Relaxed structures from a DFT study of the etch step (*Ge)2(*GeH)Si(OH) + HBr(g) → (*Ge)(*GeH)SiBr(OH) + *GeH (HBr breaking the Si-Ge back bond) on Si0.5Ge0.5(100), with OH on each dimer's Si and H on its Ge, on alternate sides of the row

They can include metastable forms, forms that only their symmetry keeps from distorting, and reference structures, such as a clean host or a free molecule. Many lattices were held, and may come from another functional. Learned potentials proposed many of the starting structures, and made any amorphous part.

A slab (1 Br, 28 Ge, 25 H, 4 O and 28 Si atoms), relaxed in r2SCAN+rVV10 with the first 32 atoms held:
86
Lattice="11.0667 0 0 0 11.0667 0 0 0 27.5" pbc="T T F"
H 3.598 0.842 6.015
H 9.121 0.841 6.005
H 4.704 1.916 6.021
H 10.257 1.954 6.036
H 0.807 3.582 6.037
H 6.372 3.599 6.017
H 1.93 4.685 6.029
H 7.483 4.721 6.046
H 9.133 6.326 6.044
H 3.584 6.371 6
H 4.724 7.489 6.036
H 10.237 7.505 6.044
H 0.831 9.102 6.049
H 6.342 9.119 6.042
H 1.928 10.234 6.017
H 7.467 10.225 6.018
Ge 2.767 0 6.959
Ge 8.3 0 6.959
Si 0 2.767 6.959
Ge 5.533 2.767 6.959
Ge 2.767 5.533 6.959
Si 8.3 5.533 6.959
Si 0 8.3 6.959
Si 5.533 8.3 6.959
Si 1.383 1.383 8.343
Ge 6.917 1.383 8.343
Si 4.15 4.15 8.343
Ge 9.683 4.15 8.343
Si 1.383 6.917 8.343
Si 6.917 6.917 8.343
Ge 4.15 9.683 8.343
Ge 9.683 9.683 8.343
Si 2.721 2.812 9.67
Si 0.051 5.518 9.705
Ge 5.533 5.532 9.725
Ge 2.755 8.277 9.747
Si 8.257 8.302 9.688
Si 5.548 11.049 9.718
Ge 0.002 0.039 9.766
Ge 8.332 2.739 9.792
Ge 4.114 1.393 10.987
Ge 9.661 6.902 10.998
Si 1.369 4.133 11.13
Si 6.932 4.162 11.07
Si 1.396 9.692 11.074
Si 9.718 1.394 11.23
Ge 4.162 6.916 11.23
Ge 6.906 9.664 11.168
Ge 5.527 2.78 12.387
Si 8.269 5.544 12.369
Ge 11.05 8.318 12.399
Si 2.769 11.057 12.362
Si 0.037 2.771 12.561
Ge 2.732 5.486 12.628
Si 5.55 8.294 12.645
Ge 8.338 11.055 12.635
Si 1.449 1.302 13.807
Ge 9.641 4.234 13.835
Si 4.107 9.775 13.827
Ge 6.836 1.43 13.941
Si 6.983 6.834 13.87
Si 9.752 9.603 13.938
Ge 4.225 4.091 13.987
Ge 1.284 6.954 13.965
Si 5.006 0.436 15.129
Ge 3.255 2.166 15.147
Ge 2.236 8.922 15.06
Si 0.458 10.643 15.073
Ge 7.804 3.313 15.156
Si 6.088 5.062 15.169
Si 10.514 6.01 15.173
Ge 8.792 7.771 15.158
O 0.011 0.01 16.608
H 2.806 2.484 16.599
H 8.218 2.96 16.603
H 8.356 8.148 16.588
H 2.659 8.629 16.562
O 5.359 10.931 16.644
O 10.805 5.438 16.689
O 5.836 5.414 16.759
H 4.962 5.716 17.041
H 0.564 0.66 17.054
H 0.545 5.717 17.144
H 5.898 0.425 17.21
H 2.72 7.47 17.229
Br 2.782 6.195 18.003

A slab (1 Br, 28 Ge, 25 H, 4 O and 28 Si atoms), relaxed in r2SCAN+rVV10 with the first 32 atoms held:
86
Lattice="11.0667 0 0 0 11.0667 0 0 0 27.5" pbc="T T F"
H 3.598 0.842 6.015
H 9.121 0.841 6.005
H 4.704 1.916 6.021
H 10.257 1.954 6.036
H 0.807 3.582 6.037
H 6.372 3.599 6.017
H 1.93 4.685 6.029
H 7.483 4.721 6.046
H 9.133 6.326 6.044
H 3.584 6.371 6
H 4.724 7.489 6.036
H 10.237 7.505 6.044
H 0.831 9.102 6.049
H 6.342 9.119 6.042
H 1.928 10.234 6.017
H 7.467 10.225 6.018
Ge 2.767 0 6.959
Ge 8.3 0 6.959
Si 0 2.767 6.959
Ge 5.533 2.767 6.959
Ge 2.767 5.533 6.959
Si 8.3 5.533 6.959
Si 0 8.3 6.959
Si 5.533 8.3 6.959
Si 1.383 1.383 8.343
Ge 6.917 1.383 8.343
Si 4.15 4.15 8.343
Ge 9.683 4.15 8.343
Si 1.383 6.917 8.343
Si 6.917 6.917 8.343
Ge 4.15 9.683 8.343
Ge 9.683 9.683 8.343
Si 2.721 2.809 9.673
Si 0.05 5.519 9.705
Ge 5.549 5.518 9.719
Ge 2.75 8.276 9.745
Si 8.256 8.302 9.692
Si 5.547 11.05 9.719
Ge 11.065 0.049 9.764
Ge 8.333 2.74 9.798
Ge 4.117 1.394 10.99
Ge 9.655 6.889 11.001
Si 1.359 4.131 11.131
Si 6.93 4.151 11.086
Si 1.395 9.704 11.065
Si 9.721 1.4 11.243
Ge 4.172 6.905 11.202
Ge 6.905 9.667 11.175
Ge 5.511 2.785 12.405
Si 8.259 5.548 12.387
Ge 11.038 8.323 12.384
Si 2.764 11.062 12.358
Si 0.046 2.773 12.589
Ge 2.792 5.423 12.61
Si 5.523 8.295 12.63
Ge 8.346 11.054 12.648
Si 1.453 1.29 13.821
Ge 1.561 7.157 13.817
Si 4.105 9.79 13.814
Ge 6.833 1.426 13.94
Ge 9.599 4.209 13.864
Si 6.926 6.826 13.857
Si 9.772 9.596 13.947
Ge 4.21 4.06 14.056
H 0.504 6.384 14.849
Si 5.023 0.416 15.124
Si 0.473 10.636 15.1
Ge 3.26 2.12 15.182
Ge 7.753 3.306 15.186
Si 6.049 5.079 15.206
Ge 8.651 7.85 15.17
Ge 2.315 8.999 15.2
Si 10.147 5.95 15.406
O 11.019 0.031 16.6
H 2.82 2.381 16.636
H 8.209 2.947 16.616
H 8.194 8.278 16.575
H 2.729 8.564 16.611
O 5.384 10.859 16.613
Br 2.558 5.453 16.662
O 5.763 5.519 16.754
O 10.482 5.593 16.946
H 4.81 5.597 16.98
H 0.529 0.598 17.121
H 0.369 5.401 17.126
H 5.794 0.373 17.261

A slab (1 Br, 28 Ge, 25 H, 4 O and 28 Si atoms), relaxed in r2SCAN+rVV10 with the first 32 atoms held:
86
Lattice="11.0667 0 0 0 11.0667 0 0 0 27.5" pbc="T T F"
H 3.598 0.842 6.015
H 9.121 0.841 6.005
H 4.704 1.916 6.021
H 10.257 1.954 6.036
H 0.807 3.582 6.037
H 6.372 3.599 6.017
H 1.93 4.685 6.029
H 7.483 4.721 6.046
H 9.133 6.326 6.044
H 3.584 6.371 6
H 4.724 7.489 6.036
H 10.237 7.505 6.044
H 0.831 9.102 6.049
H 6.342 9.119 6.042
H 1.928 10.234 6.017
H 7.467 10.225 6.018
Ge 2.767 0 6.959
Ge 8.3 0 6.959
Si 0 2.767 6.959
Ge 5.533 2.767 6.959
Ge 2.767 5.533 6.959
Si 8.3 5.533 6.959
Si 0 8.3 6.959
Si 5.533 8.3 6.959
Si 1.383 1.383 8.343
Ge 6.917 1.383 8.343
Si 4.15 4.15 8.343
Ge 9.683 4.15 8.343
Si 1.383 6.917 8.343
Si 6.917 6.917 8.343
Ge 4.15 9.683 8.343
Ge 9.683 9.683 8.343
Si 2.709 2.808 9.67
Si 0.043 5.516 9.707
Ge 5.563 5.518 9.722
Ge 2.757 8.279 9.741
Si 8.255 8.289 9.691
Si 5.549 11.043 9.718
Ge 11.058 0.067 9.764
Ge 8.334 2.746 9.802
Ge 4.103 1.384 10.976
Ge 9.644 6.878 11.013
Si 1.396 9.721 11.04
Si 1.347 4.122 11.133
Si 6.957 4.167 11.109
Ge 4.197 6.914 11.19
Ge 6.906 9.651 11.17
Si 9.716 1.419 11.26
Ge 11.039 8.348 12.327
Ge 5.519 2.763 12.363
Si 2.76 11.056 12.362
Ge 2.774 5.468 12.543
Si 8.288 5.542 12.461
Si 0.026 2.795 12.64
Ge 8.342 11.04 12.629
Si 5.538 8.288 12.652
Si 1.444 1.281 13.828
Ge 1.397 7.046 13.761
Si 4.06 9.742 13.829
Ge 6.777 1.36 13.901
Ge 4.205 4.072 13.948
Si 6.956 6.839 13.919
Si 9.788 9.6 13.917
Ge 9.591 4.212 14.01
H 0.352 6.183 14.504
Si 4.969 0.396 15.114
Ge 3.252 2.155 15.141
Ge 2.252 8.859 15.127
Si 0.492 10.591 15.092
Ge 7.667 3.219 15.159
Si 6.017 5.04 15.182
Ge 8.706 7.906 15.211
Si 9.845 5.84 15.834
H 8.152 8.476 16.533
H 2.822 2.494 16.592
H 8.029 2.787 16.605
H 2.672 8.451 16.555
O 5.347 10.908 16.63
O -0.001 11.029 16.614
O 5.6 5.39 16.745
O 8.646 5.467 16.919
H 4.7 5.7 16.888
H 0.624 0.474 17.138
H 5.912 0.4 17.173
Br 0.615 5.657 17.165
H 8.788 4.754 17.55

A slab (1 Br, 28 Ge, 25 H, 4 O and 28 Si atoms), relaxed in r2SCAN+rVV10 with the first 32 atoms held:
86
Lattice="11.0667 0 0 0 11.0667 0 0 0 27.5" pbc="T T F"
H 3.598 0.842 6.015
H 9.121 0.841 6.005
H 4.704 1.916 6.021
H 10.257 1.954 6.036
H 0.807 3.582 6.037
H 6.372 3.599 6.017
H 1.93 4.685 6.029
H 7.483 4.721 6.046
H 9.133 6.326 6.044
H 3.584 6.371 6
H 4.724 7.489 6.036
H 10.237 7.505 6.044
H 0.831 9.102 6.049
H 6.342 9.119 6.042
H 1.928 10.234 6.017
H 7.467 10.225 6.018
Ge 2.767 0 6.959
Ge 8.3 0 6.959
Si 0 2.767 6.959
Ge 5.533 2.767 6.959
Ge 2.767 5.533 6.959
Si 8.3 5.533 6.959
Si 0 8.3 6.959
Si 5.533 8.3 6.959
Si 1.383 1.383 8.343
Ge 6.917 1.383 8.343
Si 4.15 4.15 8.343
Ge 9.683 4.15 8.343
Si 1.383 6.917 8.343
Si 6.917 6.917 8.343
Ge 4.15 9.683 8.343
Ge 9.683 9.683 8.343
Si 2.722 2.809 9.673
Si 0.051 5.514 9.705
Ge 5.538 5.53 9.726
Ge 2.754 8.279 9.745
Si 8.255 8.302 9.689
Si 5.546 11.051 9.719
Ge 0 0.044 9.765
Ge 8.335 2.738 9.791
Ge 4.111 1.388 10.996
Ge 9.663 6.902 10.994
Si 1.364 4.124 11.132
Si 6.938 4.157 11.073
Si 1.4 9.703 11.068
Si 9.718 1.398 11.235
Ge 4.163 6.917 11.222
Ge 6.907 9.672 11.17
Ge 5.533 2.773 12.386
Si 8.285 5.536 12.373
Ge 11.049 8.331 12.379
Si 2.765 11.057 12.376
Si 0.041 2.759 12.582
Ge 2.727 5.486 12.609
Si 5.538 8.309 12.636
Ge 8.34 11.064 12.644
Si 1.447 1.287 13.842
Si 6.976 6.839 13.836
Si 4.086 9.763 13.841
Ge 9.643 4.222 13.872
Ge 1.303 6.985 13.928
Si 9.781 9.628 13.933
Ge 6.83 1.43 13.958
Ge 4.21 4.079 13.964
Si 4.996 0.427 15.136
Si 6.036 5.098 15.131
Si 10.513 6.077 15.115
Ge 8.774 7.8 15.116
Ge 2.273 8.871 15.135
Si 0.511 10.6 15.119
Ge 3.256 2.17 15.162
Ge 7.764 3.338 15.174
O 0.17 0.055 16.649
H 2.827 2.52 16.607
H 8.17 2.997 16.629
H 8.35 8.131 16.566
H 2.692 8.507 16.576
O 5.348 10.912 16.648
O 5.549 5.54 16.653
O 10.816 5.755 16.748
H 0.421 5.092 16.949
H 6.107 6.163 17.128
H 5.687 0.472 17.294
H 0.009 10.414 17.292
H 10.926 7.09 17.774
Br 10.988 8.262 18.662

A slab (1 Br, 28 Ge, 25 H, 4 O and 28 Si atoms), relaxed in r2SCAN+rVV10 with the first 32 atoms held:
86
Lattice="11.0667 0 0 0 11.0667 0 0 0 27.5" pbc="T T F"
H 3.598 0.842 6.015
H 9.121 0.841 6.005
H 4.704 1.916 6.021
H 10.257 1.954 6.036
H 0.807 3.582 6.037
H 6.372 3.599 6.017
H 1.93 4.685 6.029
H 7.483 4.721 6.046
H 9.133 6.326 6.044
H 3.584 6.371 6
H 4.724 7.489 6.036
H 10.237 7.505 6.044
H 0.831 9.102 6.049
H 6.342 9.119 6.042
H 1.928 10.234 6.017
H 7.467 10.225 6.018
Ge 2.767 0 6.959
Ge 8.3 0 6.959
Si 0 2.767 6.959
Ge 5.533 2.767 6.959
Ge 2.767 5.533 6.959
Si 8.3 5.533 6.959
Si 0 8.3 6.959
Si 5.533 8.3 6.959
Si 1.383 1.383 8.343
Ge 6.917 1.383 8.343
Si 4.15 4.15 8.343
Ge 9.683 4.15 8.343
Si 1.383 6.917 8.343
Si 6.917 6.917 8.343
Ge 4.15 9.683 8.343
Ge 9.683 9.683 8.343
Si 2.72 2.812 9.673
Si 0.052 5.516 9.704
Ge 5.536 5.53 9.725
Ge 2.754 8.277 9.746
Si 8.255 8.303 9.689
Si 5.546 11.052 9.718
Ge 0.002 0.042 9.765
Ge 8.334 2.737 9.792
Ge 4.109 1.389 10.991
Ge 9.664 6.903 10.993
Si 1.361 4.128 11.133
Si 6.936 4.16 11.072
Si 1.397 9.696 11.07
Si 9.72 1.395 11.234
Ge 4.162 6.914 11.224
Ge 6.905 9.671 11.169
Ge 5.528 2.777 12.385
Si 8.288 5.534 12.367
Ge 11.05 8.322 12.389
Si 2.767 11.052 12.369
Si 0.036 2.764 12.577
Ge 2.718 5.494 12.618
Si 5.534 8.309 12.636
Ge 8.341 11.059 12.641
Si 1.443 1.283 13.821
Si 6.988 6.848 13.828
Si 4.081 9.762 13.842
Ge 6.83 1.429 13.947
Ge 9.651 4.237 13.865
Si 9.763 9.607 13.936
Ge 4.192 4.074 13.969
Ge 1.295 6.982 13.952
Si 5.005 0.421 15.128
Si 6.054 5.084 15.083
Ge 8.793 7.764 15.135
Ge 2.261 8.886 15.14
Si 0.483 10.601 15.095
Ge 3.251 2.149 15.156
Ge 7.779 3.33 15.16
Si 10.542 6.039 15.175
H 2.818 2.484 16.604
H 8.159 3.008 16.625
O 5.591 5.568 16.638
H 8.344 8.127 16.571
H 2.672 8.544 16.589
O 5.37 10.913 16.64
O 11.056 11.043 16.614
O 10.857 5.619 16.735
H 0.719 5.564 17.009
H 6.179 6.185 17.091
H 5.881 0.423 17.217
H 0.614 0.475 17.151
H 4.121 5.514 17.36
Br 2.879 5.482 18.159

A slab (1 Br, 28 Ge, 25 H, 4 O and 28 Si atoms), relaxed in r2SCAN+rVV10 with the first 32 atoms held:
86
Lattice="11.0667 0 0 0 11.0667 0 0 0 27.5" pbc="T T F"
H 3.598 0.842 6.015
H 9.121 0.841 6.005
H 4.704 1.916 6.021
H 10.257 1.954 6.036
H 0.807 3.582 6.037
H 6.372 3.599 6.017
H 1.93 4.685 6.029
H 7.483 4.721 6.046
H 9.133 6.326 6.044
H 3.584 6.371 6
H 4.724 7.489 6.036
H 10.237 7.505 6.044
H 0.831 9.102 6.049
H 6.342 9.119 6.042
H 1.928 10.234 6.017
H 7.467 10.225 6.018
Ge 2.767 0 6.959
Ge 8.3 0 6.959
Si 0 2.767 6.959
Ge 5.533 2.767 6.959
Ge 2.767 5.533 6.959
Si 8.3 5.533 6.959
Si 0 8.3 6.959
Si 5.533 8.3 6.959
Si 1.383 1.383 8.343
Ge 6.917 1.383 8.343
Si 4.15 4.15 8.343
Ge 9.683 4.15 8.343
Si 1.383 6.917 8.343
Si 6.917 6.917 8.343
Ge 4.15 9.683 8.343
Ge 9.683 9.683 8.343
Si 2.722 2.823 9.672
Si 0.057 5.515 9.704
Ge 5.512 5.541 9.735
Si 8.269 8.299 9.687
Si 5.548 11.05 9.716
Ge 0.014 0.013 9.758
Ge 8.326 2.749 9.784
Ge 2.751 8.276 9.758
Ge 4.112 1.4 10.98
Ge 9.684 6.905 10.999
Si 1.368 4.14 11.144
Si 6.922 4.172 11.064
Si 1.392 9.674 11.104
Si 9.718 1.373 11.177
Ge 6.913 9.661 11.157
Ge 4.127 6.912 11.27
Si 8.287 5.544 12.347
Ge 5.523 2.792 12.381
Si 2.782 11.062 12.357
Si 0.043 2.71 12.503
Ge 11.052 8.287 12.455
Ge 8.337 0.018 12.606
Si 5.565 8.296 12.635
Ge 2.67 5.5 12.718
Ge 9.617 4.131 13.727
Si 1.473 1.317 13.809
Si 7.016 6.832 13.85
Si 4.153 9.806 13.795
Ge 6.851 1.456 13.931
Si 9.761 9.664 13.911
Ge 4.23 4.097 13.994
Ge 1.266 7.027 14.133
H 10.554 5.105 14.458
Si 0.537 10.617 15.039
Si 5.036 0.45 15.112
Ge 2.371 8.967 15.111
Ge 3.282 2.172 15.156
Ge 7.818 3.33 15.158
Si 6.087 5.086 15.151
Ge 8.658 7.96 15.203
Si 10.722 6.958 16.009
H 7.984 8.554 16.467
H 2.833 2.478 16.606
H 8.242 2.944 16.592
H 2.792 8.736 16.575
O 0.039 10.91 16.617
O 5.389 10.93 16.622
O 5.622 5.512 16.682
H 11.012 8.985 17.071
H 0.655 0.328 17.178
H 5.814 0.469 17.236
H 6.236 6.042 17.201
O 0.13 8.035 17.155
Br 10.658 5.098 17.261

A slab (1 Br, 28 Ge, 25 H, 4 O and 28 Si atoms), relaxed in r2SCAN+rVV10 with the first 32 atoms held:
86
Lattice="11.0667 0 0 0 11.0667 0 0 0 27.5" pbc="T T F"
H 3.598 0.842 6.015
H 9.121 0.841 6.005
H 4.704 1.916 6.021
H 10.257 1.954 6.036
H 0.807 3.582 6.037
H 6.372 3.599 6.017
H 1.93 4.685 6.029
H 7.483 4.721 6.046
H 9.133 6.326 6.044
H 3.584 6.371 6
H 4.724 7.489 6.036
H 10.237 7.505 6.044
H 0.831 9.102 6.049
H 6.342 9.119 6.042
H 1.928 10.234 6.017
H 7.467 10.225 6.018
Ge 2.767 0 6.959
Ge 8.3 0 6.959
Si 0 2.767 6.959
Ge 5.533 2.767 6.959
Ge 2.767 5.533 6.959
Si 8.3 5.533 6.959
Si 0 8.3 6.959
Si 5.533 8.3 6.959
Si 1.383 1.383 8.343
Ge 6.917 1.383 8.343
Si 4.15 4.15 8.343
Ge 9.683 4.15 8.343
Si 1.383 6.917 8.343
Si 6.917 6.917 8.343
Ge 4.15 9.683 8.343
Ge 9.683 9.683 8.343
Si 2.721 2.824 9.672
Si 0.054 5.52 9.707
Ge 5.514 5.54 9.732
Si 8.269 8.299 9.69
Si 5.55 11.05 9.716
Ge 0.013 0.015 9.757
Ge 8.326 2.746 9.785
Ge 2.748 8.276 9.755
Ge 4.113 1.4 10.976
Ge 9.686 6.914 11.012
Si 1.363 4.141 11.142
Si 6.924 4.172 11.061
Si 1.393 9.678 11.101
Si 9.717 1.37 11.18
Ge 6.914 9.661 11.161
Ge 4.13 6.914 11.261
Si 8.285 5.545 12.349
Ge 5.52 2.793 12.375
Si 2.785 11.061 12.351
Si 0.045 2.708 12.504
Ge 11.052 8.31 12.466
Ge 8.344 0.009 12.616
Si 5.556 8.299 12.633
Ge 2.679 5.497 12.706
Ge 9.605 4.119 13.73
Si 1.464 1.296 13.798
Si 6.994 6.824 13.843
Si 4.141 9.802 13.799
Ge 6.846 1.453 13.92
Ge 4.221 4.086 13.991
Si 9.767 9.671 13.95
Ge 1.308 7.047 14.111
H 10.537 5.091 14.478
Si 5.037 0.446 15.103
Ge 3.27 2.158 15.145
Si 6.073 5.08 15.148
Si 0.524 10.644 15.103
Ge 7.801 3.322 15.159
Ge 8.652 7.929 15.183
Ge 2.363 8.994 15.15
Si 10.718 6.882 15.908
H 8.026 8.472 16.499
O 0.043 0.069 16.617
H 2.819 2.47 16.596
H 8.224 2.932 16.592
H 2.852 8.711 16.582
O 5.415 10.932 16.612
O 5.614 5.516 16.678
O 0.216 8.08 16.904
H 0.591 0.743 17.032
H 5.919 0.452 17.183
H 6.185 6.13 17.15
Br 10.573 5.097 17.286
H 10.694 8.484 17.549

A slab (1 Br, 28 Ge, 25 H, 4 O and 28 Si atoms), relaxed in r2SCAN+rVV10 with the first 32 atoms held:
86
Lattice="11.0667 0 0 0 11.0667 0 0 0 27.5" pbc="T T F"
H 3.598 0.842 6.015
H 9.121 0.841 6.005
H 4.704 1.916 6.021
H 10.257 1.954 6.036
H 0.807 3.582 6.037
H 6.372 3.599 6.017
H 1.93 4.685 6.029
H 7.483 4.721 6.046
H 9.133 6.326 6.044
H 3.584 6.371 6
H 4.724 7.489 6.036
H 10.237 7.505 6.044
H 0.831 9.102 6.049
H 6.342 9.119 6.042
H 1.928 10.234 6.017
H 7.467 10.225 6.018
Ge 2.767 0 6.959
Ge 8.3 0 6.959
Si 0 2.767 6.959
Ge 5.533 2.767 6.959
Ge 2.767 5.533 6.959
Si 8.3 5.533 6.959
Si 0 8.3 6.959
Si 5.533 8.3 6.959
Si 1.383 1.383 8.343
Ge 6.917 1.383 8.343
Si 4.15 4.15 8.343
Ge 9.683 4.15 8.343
Si 1.383 6.917 8.343
Si 6.917 6.917 8.343
Ge 4.15 9.683 8.343
Ge 9.683 9.683 8.343
Si 2.709 2.807 9.671
Si 0.049 5.512 9.706
Ge 5.562 5.518 9.722
Ge 2.754 8.279 9.742
Si 8.257 8.286 9.689
Si 5.547 11.046 9.718
Ge 11.058 0.069 9.766
Ge 8.332 2.744 9.802
Ge 4.102 1.387 10.981
Ge 9.654 6.879 11.006
Si 1.395 9.722 11.043
Si 1.351 4.122 11.139
Si 6.954 4.165 11.109
Ge 4.191 6.911 11.191
Ge 6.905 9.648 11.162
Si 9.718 1.423 11.263
Ge 11.043 8.343 12.333
Ge 5.509 2.772 12.375
Si 8.299 5.539 12.445
Si 2.761 11.054 12.366
Si 0.03 2.797 12.647
Ge 2.773 5.468 12.557
Si 5.53 8.291 12.642
Ge 8.343 11.031 12.621
Si 1.443 1.277 13.833
Ge 1.389 7.039 13.776
Si 4.053 9.734 13.836
Ge 6.771 1.343 13.884
Si 6.953 6.832 13.881
Si 9.784 9.593 13.919
Ge 4.19 4.067 13.977
Ge 9.586 4.212 14.012
H 0.336 6.174 14.505
Si 4.97 0.386 15.114
Ge 7.661 3.2 15.13
Ge 2.246 8.853 15.139
Si 0.488 10.587 15.094
Ge 3.249 2.142 15.16
Si 6.024 5.041 15.152
Ge 8.675 7.903 15.201
Si 9.797 5.84 15.851
H 8.094 8.47 16.516
H 2.819 2.472 16.611
H 8.018 2.783 16.585
H 2.664 8.455 16.568
O 5.369 10.903 16.627
O 11.056 11.03 16.614
O 5.623 5.465 16.698
O 8.603 5.451 16.966
H 0.618 0.463 17.144
H 5.933 0.404 17.161
Br 0.559 5.681 17.175
H 6.394 5.763 17.2
H 8.803 4.705 17.544

A slab (1 Br, 28 Ge, 25 H, 4 O and 28 Si atoms), relaxed in r2SCAN+rVV10 with the first 32 atoms held:
86
Lattice="11.0667 0 0 0 11.0667 0 0 0 27.5" pbc="T T F"
H 3.598 0.842 6.015
H 9.121 0.841 6.006
H 4.704 1.916 6.021
H 10.257 1.954 6.036
H 0.807 3.582 6.037
H 6.372 3.599 6.017
H 1.93 4.685 6.029
H 7.483 4.721 6.046
H 9.133 6.326 6.044
H 3.584 6.371 6
H 4.724 7.488 6.036
H 10.237 7.505 6.044
H 0.831 9.102 6.049
H 6.342 9.119 6.042
H 1.928 10.234 6.017
H 7.467 10.225 6.018
Ge 2.767 0 6.959
Ge 8.3 0 6.959
Si 0 2.767 6.959
Ge 5.533 2.767 6.959
Ge 2.767 5.533 6.959
Si 8.3 5.533 6.959
Si 0 8.3 6.959
Si 5.533 8.3 6.959
Si 1.383 1.383 8.343
Ge 6.917 1.383 8.343
Si 4.15 4.15 8.343
Ge 9.683 4.15 8.343
Si 1.383 6.917 8.343
Si 6.917 6.917 8.343
Ge 4.15 9.683 8.343
Ge 9.683 9.683 8.343
Si 2.722 2.821 9.673
Si 0.056 5.514 9.706
Ge 5.514 5.541 9.732
Si 8.268 8.3 9.688
Si 5.547 11.05 9.718
Ge 0.013 0.016 9.759
Ge 8.329 2.745 9.785
Ge 2.75 8.277 9.758
Ge 4.111 1.398 10.984
Ge 9.683 6.906 11.001
Si 1.366 4.135 11.143
Si 6.922 4.169 11.059
Si 1.395 9.68 11.104
Si 9.719 1.373 11.186
Ge 6.915 9.664 11.159
Ge 4.133 6.914 11.264
Si 8.283 5.543 12.343
Si 2.777 -0.001 12.368
Ge 5.526 2.791 12.38
Ge 11.048 8.301 12.449
Si 0.048 2.708 12.517
Ge 8.341 0.011 12.616
Si 5.564 8.299 12.636
Ge 2.683 5.491 12.703
Ge 9.604 4.126 13.728
Si 1.468 1.31 13.83
Si 7.009 6.827 13.846
Si 4.155 9.809 13.805
Ge 6.85 1.456 13.934
Si 9.775 9.67 13.929
Ge 4.228 4.087 13.992
Ge 1.294 7.033 14.095
H 10.522 5.121 14.466
Si 5.034 0.457 15.12
Si 6.076 5.086 15.148
Ge 2.357 8.981 15.108
Si 0.531 10.638 15.098
Ge 3.275 2.176 15.171
Ge 7.809 3.331 15.166
Ge 8.656 7.951 15.189
Si 10.718 6.892 15.917
H 8.014 8.498 16.49
O 0.156 0.052 16.637
H 2.84 2.502 16.616
H 8.244 2.952 16.599
H 2.796 8.685 16.565
O 5.402 10.932 16.626
O 5.607 5.526 16.676
O 0.048 8.108 17
H 6.235 6.037 17.196
H 10.933 10.375 17.182
H 5.784 0.487 17.253
Br 10.748 5.072 17.25
H 0.818 7.931 17.554
